First-principles data

Calculations on Pd2FeCo [Imm2] with LDA yield an orbital magnetic moment of the most magnetic element of 0.052 μB.
Calculations on CrFeIr$_{2}$ [No. 47] (+1% (001) biaxial strain) with PBEsol (remark: doubtful) yield an orbital magnetic moment of the most magnetic element of 0.088 μB, a strain energy per atom of 5.127 meV/atom and a half-trace of the in-plane stress tensor (compression negative) of 6.483 GPa.
With PBEsol, we obtain for CoNiCu [No. 156] (8 GPa) an orbital magnetic moment of the most magnetic element of 0.062 μB.
Calculations on TiMn$_{2}$Ga [No. 123] with PBEsol (remark: doubtful) yield an orbital magnetic moment of the most magnetic element of 0.022 μB.